Computed values

| Compound | Space group | Method | Mean phonon frequency (Ag) [cm-1] | Mean phonon frequency (Cd) [cm-1] | Mean phonon frequency (Al) [cm-1] | Mean phonon frequency (Te) [cm-1] |
|---|---|---|---|---|---|---|
| AgCdAlTe<sub>3</sub> | Cm | r²SCAN+rVV10 | 80 | 95 | 272 | 108 |